Compound & Case & Functional & Remark & log10 uptake-rate ratio, Cu(111) over Al$_{2}$O$_{3}$, at 150 °C (lower bound) & Upper limit of log10 of the uptake rate on Cu(111) over that on Al$_{2}$O$_{3}$ at 150 °C \\
\hline
bare Cu(111) versus amorphous Al2O3 with 7.2 OH per nm² & initial uptake of trimethylaluminium after the inhibitor bis(dimethylamino)dimethylsilane (100 Pa; a layer with a one-molecule gap in each cell wherever it stays), precursor at 10 Pa & transition-state theory on r2SCAN+rVV10 (no better than guessing on published processes) & this method missed its lab check on sticking probabilities; first steps on ideal surfaces, not a film's selectivity; one patch of a glass that a learned potential made; the limits are for a further step that takes 1 s or no time; the slab has a lower form; this approach missed its lab check on selectivity & -2.6 & 0.0 \\